aqueous [Co(C10H12N2O8)]⁻ ion, octahedral, singlet, ligand bound by 2 amine N and 4 carboxyl O; ligand, in any protonation state: ethylenediaminetetraacetate by B3LYP-D4/C-PCM with 12 explicit outer waters → average bond distance between Co and the carboxyl O of the ligand 1.913 Å, mean length of the Co–N bonds to the ligand's amine donors 1.946 Å, number of hydrogen bonds accepted from the solute by outer-shell water molecules 0.00, number of solute–outer water hydrogen bonds with the solute as acceptor 9